Simulation summary

Crystal, Space group, Case, Functional, Result
beta-NiAl, -, uniaxial strain ∥ [001]: -0.8%, PET-OMat-S (machine-learned potential), "energy relative to the unstrained cell 0.202 meV/atom; uniaxial stress, positive in tension -0.750 GPa"
trigonal ordered Sn₀.₅Si₀.₅C, P3m1, under biaxial strain of -0.75% in the (0001) plane, GGA-PBEsol, "energy relative to the unstrained cell 1.866 meV/atom; mean in-plane stress, positive in tension -3.110 GPa"
Pb4GeSeTe4, R3m, +0.8% biaxial strain in the (0001) plane, GFN1-xTB (tight binding), "energy relative to the unstrained cell 0.886 meV/atom; mean in-plane stress, positive in tension 0.602 GPa"
WZ GaAs, -, "under uniaxial strain of +3.6% in the [0001] direction, other dimensions fixed", GGA-PBEsol, "energy relative to the unstrained cell 12.77 meV/atom; uniaxial stress, positive in tension 4.986 GPa"